First-principles data

* Si2Te (space group Cmcm, orthorhombic): optB86b-vdW density ρ 3.94 g/cm^3, energy relative to competing phases 45 meV atom⁻¹, DOS at E_F 0.16 per eV per atom
* Ho4GaS3 (space group Pm-3m, cubic): DFT (PBEsol) modulus of rigidity 59 GPa, Young's modulus (Y) 145 GPa
* Ca3In2O6 (space group Pmc2_1, orthorhombic): HSE06 hybrid DFT computed electronic band gap 3.84 eV
* Pd5Se (space group C2/m, monoclinic): r2SCAN meta-GGA modulus of rigidity 37 GPa, Young's modulus (Y) 102 GPa